First-principles data

SrPb5Sn2 (I4/mmm), wavelength: 532, thickness: 10 / PBEsol, from the optical spectrum / ħω_p (Drude) 4.96 eV
Mg2Sr Laves phase / r²SCAN, from the optical spectrum / ħω_p (Drude) 3.61 eV
SrPb (Pm-3m), wavelength: 633, thickness: 10 / r²SCAN, from the optical spectrum / ħω_p (Drude) 6.59 eV
SnGaBa (P3m1, no. 156) / r²SCAN, from the optical spectrum / ħω_p (Drude) 3.26 eV
PbTl2Ca (P4/mmm, no. 123), wavelength: 532, thickness: 10 / PBEsol, from the optical spectrum / ħω_p (Drude) 7.35 eV
Hf3N2Cl2 (R3m, no. 160) / r²SCAN+rVV10, from the optical spectrum / ħω_p (Drude) 2.80 eV
Ga4Al6Sn (I4/mmm) / r²SCAN, from the optical spectrum / ħω_p (Drude) 9.76 eV
In3MgLi2 (Pmma, no. 51) / r²SCAN, from the optical spectrum / ħω_p (Drude) 5.81 eV
BiAuCa (F-43m, no. 216) / r²SCAN, from the optical spectrum / ħω_p (Drude) 1.73 eV
NbSnS2 (P63/mmc, no. 194) / r²SCAN+rVV10, from the optical spectrum / ħω_p (Drude) 4.32 eV
SrBi3Te4 (Pm-3m) / r²SCAN, from the optical spectrum / ħω_p (Drude) 7.84 eV
Al2Ir2Mg (I4/mmm, no. 139) / r²SCAN+rVV10, from the optical spectrum / ħω_p (Drude) 2.62 eV